Simulation summary

rev-vdW-DF2 gives trititanium aluminide [P63/mmc, hexagonal] a shortest Al-Ti distance of 2.828 Å and a shortest Ti-Ti distance of 2.807 Å.